Simulation summary

We ran SCAN on a neutral selenium vacancy (site 2 of 2) in ScSe (scandium selenide) (P63/mmc, #194) (32-atom host supercell) and found that its mean density of states in a window of roughly ±0.4 eV centred on EF is 0.509 states/eV per atom.